Calculations on SnSi2CGe2 (100) (Imm2) (3.6 Å slab) with PBE yield an ionization energy of 4.75 eV.